Simulation summary

Q: What does HSE12s give for Ti7VMo4Co4 [Fd-3m] (long dopant–dopant distance) (remark: doubtful: it includes the strain energy of another functional's geometry)?
A: The energy change ΔE on forming the pair from isolated defects is 0.315 eV.

Task: estimate the HSE result for Zr2TiPt2NiGe3 [Imm2].
Answer: calculated E_g 1.0 eV

Task: estimate the HSE06+D3(BJ) result for a chlorine-on-selenium substitution (site 5 of 7) in ordered W0.75Mo0.25Se1.75Te0.25 [Pm] (1-in-28 replacement).
Answer: ΔE_sub 1.4 eV

Q: What does HSEsol give for Zr4N3 [P-1]?
A: The N(E) within ~0.4 eV of E_F is 0.298 states/eV per atom.